Computed values

crystal  symmetry  method  remark  alloy formation enthalpy from the P21/m parent compounds CdSbBr and CdAsBr [meV per atom]
Cd4SbAs3Br4  Cm  rVV10  doubtful: the cell and its end members may not have kept one structure  1.771
AsBr2Cd2Sb  Pm  HSE06+D3(BJ)  doubtful: it includes the strain energy of another functional's geometry  -3.262